Calculations on La2TiZnAs2O2 (P-4m2) (-1.5% uniaxial strain along [100]) with r2SCAN yield a cell length c of 9.288 Å, a crystallographic density Dx of 6.214 g cm⁻³, a mean nearest-neighbour (NN) spacing of 2.456 Å, a smallest first-neighbour distance of arsenic of 2.548 Å, a largest As–ligand distance in the first coordination shell of 2.567 Å and an average strain perpendicular to the loading direction of 0.435 %.
Calculations on Ta8Ru (I4/mmm) (+3% biaxial strain in the (100) plane) with r2SCAN yield a cell length c of 3.346 Å, a crystallographic density Dx of 15.90 g cm⁻³, a mean nearest-neighbour (NN) spacing of 2.838 Å, a smallest first-neighbour distance of tantalum of 2.822 Å, a largest Ta–ligand distance in the first coordination shell of 3.425 Å and a strain perpendicular to the (100) plane of -3.189 %.
Calculations on tetragonal InRh2Pu2 (P4/mbm) (+2.4% uniaxial strain along [100]) with PBEsol yield a cell length c of 3.632 Å, a crystallographic density Dx of 13.26 g cm⁻³, a mean nearest-neighbour (NN) spacing of 2.782 Å, a smallest first-neighbour distance of plutonium of 2.759 Å, a largest Pu–ligand distance in the first coordination shell of 2.958 Å and an average strain perpendicular to the loading direction of -0.927 %.
Calculations on tetragonal Ni9Mn2Hf (P4/mmm) (+1.5% uniaxial strain along [100]) with r2SCAN yield a cell length c of 10.70 Å, a crystallographic density Dx of 9.622 g cm⁻³, a mean nearest-neighbour (NN) spacing of 2.504 Å, a smallest first-neighbour distance of hafnium of 2.567 Å, a largest Hf–ligand distance in the first coordination shell of 2.629 Å and an average strain perpendicular to the loading direction of -0.521 %.
Calculations on tetragonal BiCuAg (I4/mmm) (-1.2% uniaxial strain along [100]) with r2SCAN yield a cell length c of 13.04 Å, a crystallographic density Dx of 10.48 g cm⁻³, a mean nearest-neighbour (NN) spacing of 2.732 Å, a smallest first-neighbour distance of silver of 2.656 Å, a largest Ag–ligand distance in the first coordination shell of 3.163 Å and an average strain perpendicular to the loading direction of 0.370 %.
Calculations on hexagonal MoHfN2 (P-6m2) (-0.75% biaxial strain in the (10-10) plane) with r2SCAN yield a cell length c of 10.15 Å, a crystallographic density Dx of 11.45 g cm⁻³, a mean nearest-neighbour (NN) spacing of 2.185 Å, a smallest first-neighbour distance of nitrogen of 2.131 Å, a largest N–ligand distance in the first coordination shell of 2.344 Å and a strain perpendicular to the (10-10) plane of 0.902 %.
With rVV10, we obtain for monoclinic InNF (C2/m) (remark: doubtful) a cell length c of 9.702 Å.
With r2SCAN, we obtain for rhombohedral Pb2TiLiO6 (R3) (-1.5% uniaxial strain along [1-100]) a cell length c of 14.77 Å, a crystallographic density Dx of 7.477 g cm⁻³, a mean nearest-neighbour (NN) spacing of 2.011 Å, a smallest first-neighbour distance of lead of 2.133 Å, a largest Pb–ligand distance in the first coordination shell of 2.363 Å and an average strain perpendicular to the loading direction of 0.565 %.
With r2SCAN, we obtain for tetragonal Nb3Si2 (P4/mbm) (-0.8% biaxial strain in the (100) plane) a cell length c of 3.475 Å, a crystallographic density Dx of 7.086 g cm⁻³, a mean nearest-neighbour (NN) spacing of 2.528 Å, a smallest first-neighbour distance of niobium of 2.583 Å, a largest Nb–ligand distance in the first coordination shell of 2.677 Å and a strain perpendicular to the (100) plane of 0.647 %.
Calculations on tetragonal VTiO4 (I41md) (-1% uniaxial strain along [100]) with r2SCAN yield a cell length c of 5.919 Å, a crystallographic density Dx of 4.459 g cm⁻³, a mean nearest-neighbour (NN) spacing of 1.887 Å and a largest V–ligand distance in the first coordination shell of 2.006 Å.
Calculations on tetragonal InRuNbSc (P4mm) (+0.8% uniaxial strain along [100]) with r2SCAN yield a cell length c of 7.836 Å, a crystallographic density Dx of 7.827 g cm⁻³, a mean nearest-neighbour (NN) spacing of 2.807 Å, a smallest first-neighbour distance of niobium of 2.687 Å, a largest Nb–ligand distance in the first coordination shell of 2.687 Å and an average strain perpendicular to the loading direction of -0.232 %.
With HSE06, we obtain for trigonal Zn2BeSe2Te (P3m1) (+1.5% biaxial strain in the (10-10) plane) a cell length c of 19.99 Å, a crystallographic density Dx of 5.044 g cm⁻³, a mean nearest-neighbour (NN) spacing of 2.401 Å, a smallest first-neighbour distance of tellurium of 2.454 Å, a largest Te–ligand distance in the first coordination shell of 2.667 Å and a strain perpendicular to the (10-10) plane of -1.038 %.